DFT results

Task: estimate the r2SCAN meta-GGA result for PtAg3 [Pm-3m] (remark: without LO-TO splitting).
Answer: top zone-centre optical mode 176 cm-1

Q: What does HSEsol give for Lu₂N [R3̄m]?
A: The volume per atom is 18.3 A^3/atom.

Q: What does r2SCAN meta-GGA give for Ru4NiPt3P4 [P-43m] (remark: without LO-TO splitting)?
A: The top zone-centre optical mode is 430 cm-1.

Q: What does DD-r²SCANH+SOC give for BeZn₄SeTe₄ [Imm2] (+1.5% biaxial strain in (001), no Poisson relaxation)?
A: The calculated bandgap is 2.36 eV.